Simulation summary

DFT-PBEsol gives a 3-atom Au cluster on Ru(0001), with a full layer of H in fcc hollows (lowest form found, unreacted with the surface) (remark: the same calculation in r2SCAN+rVV10 missed its lab check) an E_f/atom, referenced to the bulk metal of 0.91 eV and a binding energy per atom relative to free atoms (positive = bound) of 2.82 eV.

r²SCAN+rVV10 gives Ni ad-cluster of 4 atoms on a freestanding MoS2 sheet one layer thick, lacking one in 16 of its top S atoms (lowest-energy geometry found, no chemical reaction with the support) (remark: this method missed its lab check) an E_f/atom, referenced to the bulk metal of 1.15 eV and a binding energy per atom relative to free atoms (positive = bound) of 3.70 eV.

DFT-PBEsol predicts that Ni_6 on clean Ti-terminated TiN(111) (lowest-energy geometry found, no chemical reaction with the support) (remark: the same calculation in r2SCAN+rVV10 missed its lab check; the slab's magnetism may be an artefact) has an E_f/atom, referenced to the bulk metal of -0.12 eV, a binding energy per atom relative to free atoms (positive = bound) of 5.58 eV, a binding energy relative to separate adsorbed clusters of 4 and 2 atoms (positive if bound) of 1.04 eV and a binding energy relative to separate adsorbed clusters of 3 and 3 atoms (positive if bound) of 0.86 eV.

r²SCAN+rVV10 predicts that Ru 2-atom cluster on dimerized Si(100)-(2×1) carrying a single Cl on every dimer atom (lowest-energy structure found, surface reactions included) (remark: this method missed its lab check; may include a change of the surface itself; an atom lies within the surface; it reacts with the surface, and a lower structure may well be missing) has an E_f/atom, referenced to the bulk metal of 1.59 eV and a binding energy per atom relative to free atoms (positive = bound) of 5.08 eV.

r²SCAN+rVV10 predicts that W4 cluster adsorbed on monolayer WSe2 (lowest-energy geometry found, no chemical reaction with the support) (remark: this method missed its lab check) has an E_f/atom, referenced to the bulk metal of 4.19 eV and a binding energy per atom relative to free atoms (positive = bound) of 4.16 eV.

DFT-PBEsol predicts that Rh_5 cluster on α-cristobalite SiO2(101) functionalized with F at 4.9 per nm² (lowest-energy geometry found, no chemical reaction with the support) (remark: the same calculation in r2SCAN+rVV10 missed its lab check; rests on an intact structure that is metastable against reacting with the surface) has an E_f/atom, referenced to the bulk metal of 3.00 eV, a binding energy per atom relative to free atoms (positive = bound) of 3.67 eV and a binding energy relative to separate adsorbed clusters of 3 and 2 atoms (positive if bound) of 5.62 eV.

DFT-PBEsol predicts that a 4-atom Au cluster on bare Ge(100), with buckled dimers (p(2×2)) (lowest form found, unreacted with the surface) (remark: the same calculation in r2SCAN+rVV10 missed its lab check; rests on an intact structure that is metastable against reacting with the surface; the flat form isn't level) has an E_f/atom, referenced to the bulk metal of 0.41 eV, a binding energy per atom relative to free atoms (positive = bound) of 3.33 eV and a binding energy relative to separate adsorbed clusters of 2 and 2 atoms (positive if bound) of 1.01 eV.

rev-vdW-DF2 predicts that a 4-atom Ni cluster on bare monoclinic HfO2(-111) (lowest form found, unreacted with the surface) (remark: the same calculation in r2SCAN+rVV10 missed its lab check) has an E_f/atom, referenced to the bulk metal of 1.58 eV and a binding energy relative to separate adsorbed clusters of 2 and 2 atoms (positive if bound) of 1.79 eV.

r²SCAN+rVV10 gives Co4/Ti(0001) (lowest-energy geometry found, no chemical reaction with the support) (remark: this method missed its lab check; the slab's magnetism may be an artefact; its magnetic state differs between methods; the reference is hcp Co, though this method puts fcc lower) an E_f/atom, referenced to the bulk metal of 0.42 eV.

RPBE predicts that a 2-atom Rh cluster on bare C54-TiSi2(001) (lowest-energy structure found, surface reactions included) (remark: the same calculation in r2SCAN+rVV10 missed its lab check; it reacts with the surface, and a lower structure may well be missing; the thin slab distorts; the surface is metastable, as it has a lower form) has an E_f/atom, referenced to the bulk metal of -0.77 eV and a binding energy per atom relative to free atoms (positive = bound) of 5.76 eV.

DFT-PBEsol predicts that tungsten cluster (n = 2) on a bare alpha-phase MoO3(010) substrate (lowest-energy geometry found, no chemical reaction with the support) (remark: the same calculation in r2SCAN+rVV10 missed its lab check; a much lower form may have been missed) has an E_f/atom, referenced to the bulk metal of 1.26 eV and a binding energy per atom relative to free atoms (positive = bound) of 7.88 eV.

r²SCAN+rVV10 gives an adsorbed palladium cluster of 3 atoms on the clean Ta-terminated θ-TaN(0001) surface (lowest-energy geometry found, no chemical reaction with the support) (remark: this method missed its lab check; the program warned about an electronic state; the slab's magnetism may be an artefact; this method wrongly makes the bulk metal magnetic) an E_f/atom, referenced to the bulk metal of -0.99 eV.

r²SCAN+rVV10 gives a 4-atom Co cluster on the bare TaC(100) surface (lowest-energy geometry found, no chemical reaction with the support) (remark: this method missed its lab check; the reference is hcp Co, though this method puts fcc lower) an E_f/atom, referenced to the bulk metal of 0.99 eV.

r²SCAN+rVV10 gives a 2-atom Al cluster on the bare InP(110) surface (lowest-energy geometry found, no chemical reaction with the support) (remark: this method missed its lab check; the flat form isn't level) an E_f/atom, referenced to the bulk metal of 1.04 eV and a binding energy per atom relative to free atoms (positive = bound) of 2.70 eV.